Computed values

r²SCAN+rVV10 gives a surface O atom (bonded to H and Si, and to B of the adsorbate; donating an H bond to O; 0.1 Å below the adsorbate-free surface's top heavy atom) beside intact adsorbed BF3 on Si(100)-(2×1) with every dimer capped by one OH and one H, the OH groups aligned on one side of the row (adsorption density 0.85 nm⁻²) a bond length O-H of 0.98 Å, a bond length O-Si of 1.75 Å, a bond length O-B (to the adsorbate) of 1.60 Å and a hydrogen-bond length from H to its acceptor (donated to O) of 2.09 Å.